optB88-vdW gives a two-dimensional (2D) nanosheet of GeSSe (space group Pmm2, no. 25) (2 layers) a density of states within about 0.2 eV of the Fermi level of 0.105 states/eV per atom. SG4 predicts that the (100) surface of InBiS2 (space group P21/m) (12.5 Å film) has a density of states within about 0.2 eV of the Fermi level of 0.134 states/eV per atom. DFT (PBEsol) predicts that the (010) surface plane of SrCaAg (space group C2/m, no. 12) (8.7 Å film) has a density of states within about 0.2 eV of the Fermi level of 0.812 states/eV per atom. HSE06 hybrid DFT gives the (101) surface of TiCuGeSi (space group P4/nmm) (10.0 Å film) a density of states within about 0.2 eV of the Fermi level of 0.423 states/eV per atom. DFT (PBEsol) predicts that the (010) surface plane of Ni5Si (space group Pmmn, no. 59) (10.9 Å film) has a density of states within about 0.2 eV of the Fermi level of 1.279 states/eV per atom, a spin polarisation near the Fermi level of -36.16 % and a largest spin moment on one atom of 0.289 μB. MS-PBEl gives the (11-20) surface of Zr2O (space group P-3m1) (8.2 Å film) a density of states within about 0.2 eV of the Fermi level of 0.571 states/eV per atom. r2SCAN meta-GGA predicts that the (100) surface plane of Zr8N3O2 (space group C2/m, no. 12) (15.6 Å film) has a density of states within about 0.2 eV of the Fermi level of 0.660 states/eV per atom. DFT (PBEsol) gives the (10-11) surface plane of Zr6Fe7 (space group R-3m, no. 166) (8.5 Å film) a density of states within about 0.2 eV of the Fermi level of 1.276 states/eV per atom, a spin polarisation near the Fermi level of -12.79 % and a largest spin moment on one atom of 2.134 μB. DFT-LDA predicts that the (101) surface plane of CaNi4Sn2 (space group I4/mcm, no. 140) (5.4 Å film) has a density of states within about 0.2 eV of the Fermi level of 0.848 states/eV per atom. WC predicts that the (001) surface plane of LaIn3Bi2 (space group C2/c, no. 15) (9.2 Å film) has a density of states within about 0.2 eV of the Fermi level of 0.388 states/eV per atom. HSE12s+SOC predicts that the (110) surface plane of ScZrZn2 (space group Fm-3m, no. 225) (11.6 Å film) has a density of states within about 0.2 eV of the Fermi level of 0.657 states/eV per atom. DFT (PBEsol) gives PrTiGe (space group P4/nmm, no. 129) a density of states within about 0.2 eV of the Fermi level of 3.436 states/eV per atom, a spin polarisation near the Fermi level of 70.23 % and a largest spin moment on one atom of 2.144 μB. vdW-DF3-opt2 gives Sr2AgAl (space group P2_1/m, no. 11) a density of states within about 0.2 eV of the Fermi level of 0.734 states/eV per atom. HISS gives Co2ZnSn4 (space group R-3m, no. 166) a density of states within about 0.2 eV of the Fermi level of 0.327 states/eV per atom. vdW-DF gives a (001) film of Nb2W (about 10 Å thick, with Mo for the outermost Nb) a density of states within about 0.2 eV of the Fermi level of 1.489 states/eV per atom. DFT (PBEsol) gives the (110) surface plane of ThSi2-type yttrium disilicide (5.5 Å film) a density of states within about 0.2 eV of the Fermi level of 0.450 states/eV per atom. HSE12 gives the (100) surface plane of MgIrGe (space group P4/nmm, no. 129) (10.2 Å film) a density of states within about 0.2 eV of the Fermi level of 0.231 states/eV per atom. TM predicts that the (001) surface of RhPt8Al2 (space group C2/m) (17.7 Å film) has a density of states within about 0.2 eV of the Fermi level of 0.855 states/eV per atom. DFT (PBEsol) predicts that the (010) surface plane of La2AlSi (space group Amm2, no. 38) (11.2 Å film) has a density of states within about 0.2 eV of the Fermi level of 1.002 states/eV per atom. rVV10 predicts that a thin film exposing the (100) face of MgLaY (about 8 Å thick, with Zn for the outermost Mg) has a density of states within about 0.2 eV of the Fermi level of 1.587 states/eV per atom. HSEsol gives the (010) surface plane of Fe5Si (space group Cmmm, no. 65) (5.9 Å film) a density of states within about 0.2 eV of the Fermi level of 0.329 states/eV per atom, a spin polarisation near the Fermi level of -26.34 % and a largest spin moment on one atom of 3.099 μB. DFT-LDA predicts that the (101) surface plane of MnPd4Al5 (space group P4/mmm, no. 123) (11.8 Å film) has a density of states within about 0.2 eV of the Fermi level of 0.464 states/eV per atom, a spin polarisation near the Fermi level of -19.59 % and a largest spin moment on one atom of 2.741 μB. r2SCAN meta-GGA predicts that the (10-11) surface plane of SrSn2Ge2 (space group P-3m1, no. 164) (10.6 Å film) (remark: doubtful) has a density of states within about 0.2 eV of the Fermi level of 0.384 states/eV per atom. DFT-LDA gives the (010) surface plane of CaYCu2Ga4 (space group Amm2, no. 38) (10.6 Å film) a density of states within about 0.2 eV of the Fermi level of 0.445 states/eV per atom. LDA (VWN) predicts that Ba2AgSi (space group R3m, no. 160) has a density of states within about 0.2 eV of the Fermi level of 0.669 states/eV per atom and a mean Fermi velocity of 2.544 10⁵ m/s. r2SCAN meta-GGA predicts that the (101) surface plane of ZrPd2Zn2 (space group P4/mbm, no. 127) (10.6 Å film) has a density of states within about 0.2 eV of the Fermi level of 0.562 states/eV per atom. r2SCAN meta-GGA predicts that the (10-10) surface plane of YbZnSn (space group P6_3mc, no. 186) (8.0 Å film) (remark: doubtful) has a density of states within about 0.2 eV of the Fermi level of 2.124 states/eV per atom. DFT (PBEsol) predicts that the (110) surface plane of La3AuZn2 (space group P4/mmm, no. 123) (7.9 Å film) (remark: doubtful) has a density of states within about 0.2 eV of the Fermi level of 1.110 states/eV per atom. rMS-RPBEl gives the (11-20) surface plane of CaNiSi2 (space group P6_3/mmc, no. 194) (3.8 Å film) a density of states within about 0.2 eV of the Fermi level of 0.703 states/eV per atom. r2SCAN meta-GGA gives a thin film exposing the (100) face of Ta2WMn (about 9 Å thick ({110} on the underlying cubic axes), with Fe for the outermost Mn) a density of states within about 0.2 eV of the Fermi level of 0.757 states/eV per atom. OFR2 predicts that the (110) surface plane of Ti4Al5 (space group I4/mmm, no. 139) (12.2 Å film) has a density of states within about 0.2 eV of the Fermi level of 0.959 states/eV per atom. rVV10 gives the (100) surface plane of PuIr2Si2 (space group P4/nmm, no. 129) (8.2 Å film) (remark: not the ground state) a density of states within about 0.2 eV of the Fermi level of 1.484 states/eV per atom, a spin polarisation near the Fermi level of 68.11 % and a largest spin moment on one atom of 4.974 μB.